| Compound | System | Theory | Result |
|---|---|---|---|
| [Mn(C2H4NO2)(OH)(H2O)3](aq) | distorted octahedral, sextet, ligand bound by 1 amine N and 1 carboxyl O; ligand, in any protonation state: glycinate | ωB97M-V/SMD//B3LYP-D4 with no outer waters | q_IAO(Mn) 1.41 e; IAO partial charge summed over the glycinate ligand -0.79 e; intrinsic atomic orbital (IAO) charge of the hydroxo ligand -0.81 e; mean IAO partial charge on the H₂O ligands 0.07 e; most positive H atomic charge (IAO) 0.428 e; spin density condensed to the manganese atom 4.78 |
| [Mn(H2PO4)(OH)(H2O)4]⁺ dissolved in water | octahedral, quintet, ligand bound by 1 phosphoryl O, protonated at phosphoryl O ×2; ligand, in any protonation state: phosphate | ωB97M-V/SMD//B3LYP-D4 with no outer waters | q_IAO(Mn) 1.70 e; H2PO4 ligand charge (IAO) -0.69 e; mean IAO partial charge on the H₂O ligands 0.12 e; intrinsic atomic orbital (IAO) charge of the hydroxo ligand -0.48 e; most positive H atomic charge (IAO) 0.445 e; spin density condensed to the manganese atom 3.85 |